Computed values

Within DFT-PBE, Zn2STe [R3m] is found to have a lattice constant a of 4.111 Å and a lattice constant c of 20.15 Å.